1. orthorhombic LaTa₂N₄ in Cmcm, no. 63: r2SCAN meta-GGA net magnetic moment μ 0.0 μB per atom
2. tetragonal LiY(SeO₄)₂ in I-4, no. 82: r2SCAN meta-GGA net magnetic moment μ 0.0 μB per atom
3. monoclinic cobalt pyroarsenate in P2₁/c, no. 14: r2SCAN+U net magnetic moment μ 0.0 μB per atom
4. rhombohedral GdSbTe₃ in R3m, no. 160: r2SCAN+rVV10 (remark: the magnetic order is undecided) net magnetic moment μ 0.0 μB per atom